Computed values

formula	case	method	remark	result
H out-diffusion at Si-terminated CoSi₂(111)	H at 2.0 at./nm², from its strongest binding site 2.58 to 5.16 Å under the surface to its strongest up to 2.58 Å under it, uncorrected for tunneling	BEEF-vdW + harmonic transition-state theory on rescaled rev-vdW-DF2 geometries and vibrations	not checked against measurements; the thin clean slab is slightly more stable with its upper planes slid	log10 of the rate constant in s⁻¹ (200 °C) 11.8; log10 of the rate constant in s⁻¹ (300 °C) 12.1; log10 of the rate constant in s⁻¹ (400 °C) 12.3
α-cristobalite SiO2(101) with 4.9 single silanols per nm²	C atom (in C12H31MoN4; bonded to 3 H and N; one of 4 alike) of the adsorbed product of the step O-H* + Mo(NtBu)2(NMe2)2 → O-Mo(NtBu)(NHtBu)(NMe2)2*, coverage 0.61 per nm²	r2SCAN ΔSCF on r2SCAN+rVV10 geometries	its lab check passed, but had no case like this; the product may have lower forms	core-level C 1s binding energy (from the vacuum level of the adsorbate-free surface, calibrated to one measured line) 290.64 eV